DFT results

* trigonal Ba$_5$Ga$_6$F$_2$ (space group P-3c1, #165): r2SCAN shifted to the HSE06 gap RI at 589 nm (polarization ⊥ c) 4.43, refractive index n$_c$ at 589 nm 4.65
* rhombohedral Na$_2$BaPbBr$_6$ (space group R3, #146): r2SCAN+rVV10 shifted to the HSE06 gap RI at 589 nm (polarization ⊥ c) 1.93, refractive index n$_c$ at 589 nm 1.90
* Te2Se (space group R3m): r2SCAN+rVV10 shifted to the HSE06 gap RI at 589 nm (polarization ⊥ c) 5.82, refractive index n$_c$ at 589 nm 7.06
* rhombohedral TbBiNi$_2$O$_6$ (space group R3, #146): r2SCAN+U shifted to the HSE06 gap RI at 589 nm (polarization ⊥ c) 2.42, refractive index n$_c$ at 589 nm 2.29